First-principles data

Calculations on Si-site Al adjacent to Si-site Al in zircon (ZrSiO4) (charge -1, spin 1/2, about Cs symmetry, nucleus: Zr with 8 O at 2.08 to 2.32 Å, 2.22 Å from the atom with the most spin) with DD-PBE0 on HSE06 geometries (remark: this charge is never the stable one) yield a ⁹¹Zr quadrupole coupling constant C_Q of 12.6 MHz and a local spin population from Voronoi analysis of -0.011 electrons.

With PBEsol on HSE06 geometries, we obtain for Si-site Al adjacent to the C vacancy in zinc-blende carborundum (3C polytype, charge 0, spin 1/2, about Cs symmetry, nucleus: Si with 3 C at 1.86 to 1.91 Å, 3.22 Å from the atom with the most spin, mean of 2 alike) (remark: another electronic state than HSE06's; the isotropic part lacks core polarization) a Fermi-contact hyperfine coupling a for silicon-29 of -11.2 MHz and an anisotropic ²⁹Si hyperfine constant b (A∥ = a + 2b) of -2.22 MHz.